Simulation summary

4-methylamino-3-penten-2-one adsorbed on bare Cu(111), coverage 1.14 per nm², intact by r2SCAN+rVV10 → shortest interfacial O-Cu bond, adsorbate O to substrate Cu 2.13 angstrom, largest C-O bond length change upon adsorption 0.025 angstrom, largest adsorption-induced change in C-C bond length -0.012 angstrom